First-principles data

When an O vacancy with added F near the interface of amorphous Al2O3 on amorphous InGaZnO4 (2.0 Å into the amorphous Al2O3 from interface 2) is calculated with HSE (remark: one site in one model; a lower structure may be missing; not checked against measurements), the binding energy versus interstitial F 4.2 Å into amorphous Al₂O₃, positive if bound, p-type limit with EF at the a-InGaZnO₄ VBM is 1.59 eV, the energy to release F to an interstitial site 4.2 Å into amorphous Al₂O₃, Fermi level at mid-gap of amorphous InGaZnO₄ is 1.59 eV and the F binding energy relative to interstitial F 4.2 Å into a-Al₂O₃, positive if bound, EF at the CBM of a-InGaZnO₄ is 1.59 eV.